Simulation summary

With PBEsol, we obtain for the (10-10) facet of Co3RuNb2 (P63/mmc, No. 194) (8.2 Å film) a work function of 4.29 eV. With rVV10, we obtain for a freestanding sheet of CuAgS6 (C2/m, No. 12) (2 layers) a work function of 5.18 eV. Calculations on the (11-20) facet of AuTi4C2Sb (P-6m2, No. 187) (4.7 Å film) with r2SCAN yield a work function of 3.87 eV. With r²SCAN+SOC, we obtain for the (100) facet of Pt7Rh3 (C2/m, No. 12) (13.7 Å film) a work function of 4.86 eV. Calculations on the (110) facet of Al3PtTaTi (Amm2, No. 38) (8.2 Å film) with r²SCAN+SOC yield a work function of 4.24 eV. Calculations on the (10-10) surface of Hf6PdGa2 (P-62m) (6.7 Å film) with r²SCAN+SOC yield a work function of 4.12 eV. With r2SCAN, we obtain for a neutral Va_Hf center in a sheet of TiHf2Te6 (27-atom cell) a work function of 5.41 eV. Calculations on the (010) facet of Ni4La3Si2 (C2/m, No. 12) (6.0 Å film) with r²SCAN+rVV10 yield a work function of 3.31 eV. With HSE06, we obtain for a (0001) film of ScZr3In3 (about 12 Å thick (on the ordered crystal's own axes), with Ga for the outermost In) (remark: doubtful: this k-mesh is coarse for a metal) a work function of 3.83 eV. Calculations on the (100) facet of In6Ni4La (I-42m, No. 121) (10.0 Å film) with HSE06 yield a work function of 4.15 eV. With HSE06, we obtain for a (100)-oriented film of MoTa3 (about 9 Å thick ({110} on the underlying cubic axes), with V for the outermost Mo) a work function of 4.92 eV. With PBEsol, we obtain for the (110) facet of Ir8Ti (I4/mmm, No. 139) (5.7 Å film) a work function of 5.27 eV. Calculations on the (010) surface of Cu2SnTe3 (Imm2) (19.3 Å film) with LDA yield a work function of 4.76 eV. With PBEsol, we obtain for the (110) facet of Al4Ru5Nb (P4/mmm, No. 123) (8.6 Å film) a work function of 4.76 eV. With PBEsol, we obtain for the (010) facet of NbMo2TiC4 (C2/m, No. 12) (4.6 Å film) a work function of 4.20 eV. With PBEsol, we obtain for a (100)-oriented film of Ag6Pt5 (about 9 Å thick ({211} on the underlying cubic axes), with Pd for the outermost Pt) a work function of 4.85 eV. Calculations on the (11-20) facet of CrKSeTe (R3m, No. 160) (7.9 Å film) with PBEsol yield a work function of 3.51 eV. With PBEsol, we obtain for the (11-20) facet of VO (vanadium monoxide) (R-3m, No. 166) (9.2 Å film) (remark: doubtful) a work function of 3.60 eV. With r2SCAN, we obtain for the (110) facet of TaCs2Br6 (Fm-3m, No. 225) (7.5 Å film) a work function of 3.74 eV. Calculations on the (110) surface of B19 WIr (Pmma) (5.9 Å film) with PBEsol yield a work function of 4.71 eV. With WC, we obtain for the (110) facet of InCuRhZr (F-43m, No. 216) (4.5 Å film) a work function of 3.72 eV. Calculations on the (010) facet of Al2AgMgSr (Imm2, No. 44) (4.5 Å film) with AM05 yield a work function of 2.37 eV. With r²SCAN+D3(BJ)+SOC, we obtain for the (11-20) facet of Nb2CSi (P63/mmc, No. 194) (8.0 Å film) a work function of 3.94 eV. With PBEsol, we obtain for the (100) facet of CdPb4S5 (Immm, No. 71) (6.1 Å film) a work function of 4.47 eV. Calculations on the (100) facet of MgCaBa6 (I4/mmm, No. 139) (9.5 Å film) with HSE06 yield a work function of 2.40 eV. Calculations on the (010) surface of RuIrCo4 (Amm2) (6.5 Å film) with PBEsol yield a work function of 4.62 eV. Calculations on the (10-10) facet of PtPdSb2 (P-3m1, No. 164) (3.6 Å film) with HSE06 yield a work function of 5.28 eV. Calculations on the (110) facet of SnAg4Sb (P4/mmm, No. 123) (10.5 Å film) with HSE06 yield a work function of 4.39 eV. Calculations on a (100) film of CaCo2Si2 (about 10 Å thick, with Zn for the outermost Co) with HSE06 yield a work function of 4.30 eV. With r²SCAN+D3(BJ)+SOC, we obtain for the (10-10) facet of Al3PtY3Ge2 (P-62m, No. 189) (18.0 Å film) a work function of 2.90 eV. Calculations on the (110) facet of GaAgMgCa (F-43m, No. 216) (4.9 Å film) with vdW-DF3-opt2 yield a work function of 3.34 eV. With MS0, we obtain for the (101) facet of AgF2 (silver(II) fluoride) (I4/mcm, No. 140) (3.7 Å film) a work function of 6.66 eV.